Q: What does MS2 give for ZrSnO4 (#65) ((1+1) SL)?
A: The calculated E_gap is 2.55 eV.